DFT results

1. Mg3Zn8Al (Cm), neutral Al-on-Zn antisite (site 2 of 4), 36-atom cell, from the pure elements: DFT (PBEsol) formation energy 0.28 eV
2. triclinic Ag₂HgSnS₂Se₂ (P1): DFT (PBEsol) formation enthalpy -0.20 eV per atom